{"formula": "gas-phase oxidative addition Ir(hfac)(CO) + Si2H6 → Ir(SiH3)2(hfac)(CO)", "case": "hfac: hexafluoroacetylacetonate", "xc": "ωB97X-D3(BJ)", "Ir Hirshfeld charge (first reactant) [e]": 0.16, "length of the reacting Si–Si bond in the second reactant [angstrom]": 2.33, "bond order (Mayer) of the second reactant's Si-Si bond involved in the reaction": 0.95, "Hirshfeld partial charge on Si at the reaction site of the second reactant [e]": 0.2}